Calculated properties

Within DFT-LDA, intermetallic Pd3Fe [C2/m, No. 12] (lattice parameters set to Ni3Fe values) is found to have a magnetic moment of 0.87 μB/atom. In the lab, unstrained Pd3Fe (Cu3Au type, Pm-3m) shows a saturation moment per atom of 1.06 μB (300 K).

the cesium sodium lead bromide CsNaPb2Br6 [P4/mmm, No. 123] was studied in DFT (PBEsol), where its mean atomic volume equals 40.2 Å³/atom.

HfRuSi4 [Amm2] (at 4 GPa) was studied in PET-OMat-S (machine-learned potential), where its mean atomic volume equals 14.5 Å³/atom.

intermetallic VMnZn6 [P4/mmm, No. 123] (ε_biax = -0.8% in the (001) plane) was studied in DFT (PBEsol) (remark: doubtful), where its cell parameter a equals 3.742 Å, its unit-cell parameter c equals 7.438 Å, its volumetric mass density equals 7.942 g/cm3, its average nearest-neighbor distance ⟨d_NN⟩ equals 2.626 Å, its distance from manganese to the closest atom in its first coordination shell equals 2.620 Å and its largest Mn–ligand distance in the first coordination shell equals 2.646 Å.

Within rVV10, the lead zinc sulfide PbZnS2 [P-6m2, No. 187] is found to have a formation energy from the elements of -0.53 eV per atom.

alpha-quartz GeO2 [P3221, No. 154] (ε_biax = +1.2% in the (0001) plane) was studied in rigid-ion Morse (force field), where its E(ε) − E(0) equals 0.518 meV per atom and its average in-plane stress (σ_xx + σ_yy)/2 (tensile > 0) equals 0.413 GPa.

intermetallic ScHf2Nb [Pmm2, No. 25] (ε_biax = -1.5% in the (001) plane) was studied in DFT (PBE), where its mean atomic volume equals 21.2 Å³/atom.

Cd5 S4 Se1 [R3m, No. 160] was studied in SevenNet-l3i5 (machine-learned potential), where its mean atomic volume equals 26.9 Å³/atom.